Simulation summary

compound  case  method  mean length of its F-Hf bonds to the surface (before the kick) [Å]  atoms-in-molecules (AIM) charge on the kicked F before the impulse [e]  mean partial charge from Bader analysis on the hafnium attached to it before momentum transfer [e]
fluorinated monoclinic HfO2(001), with 7.6 bridging F per nm²  recoil ejection of F from the surface, primary knock-on atom F in the topmost position, 2 F–Hf bonds to the slab, directed along the normal toward vacuum, 1.06 nm² cell, 0 K  r2SCAN  2.10  -0.73  2.65